Formula & System & Functional & Remark & As 3d binding energy shift due to initial-state effects, relative to the line averaged over the In0.5Ga0.5As interior before the defect is introduced [eV] & Core-hole relaxation part of the As 3d chemical shift with respect to the mean line inside the defect-free In0.5Ga0.5As [eV] \\
\hline
Al2O3 on As-terminated In0.5Ga0.5As(001) & As atom (bonded to 1 Ga at 2.45 Å, 1 Al at 2.66 Å and 1 In at 2.67 Å; 1.6 Å from the defect's centre; 0.7 Å into the In0.5Ga0.5As from the interface) at an As dangling bond (backed by one Al, one Ga and one In) with added F (charge -1; spin moment 1 μB; 0.3 Å into the In0.5Ga0.5As from the interface) in a stack & PBEsol ΔSCF on HSE06 geometries & atoms' shifts narrowly missed their lab check; one small model of the interface; the alloy is an ordered stand-in; the passivant doesn't stay bonded at the defect; the defect has rebonded away from its first site & -0.67 & -0.01 \\